4H-SiC (space group P63mc), Hf on Si's site, 4H polytype, quasi-cubic (k) Si site, neutral; HSE06 (remark: from a small supercell, whose images affect the defect strongly); distance from Hf to C (the 3 nearest C) 2.07 Å; stretching force constant between Hf and C (the 3 nearest C) 16.2 eV/Å²; distance from Hf to C (the 4th nearest C) 2.11 Å; stretching force constant between Hf and C (the 4th nearest C) 13.9 eV/Å²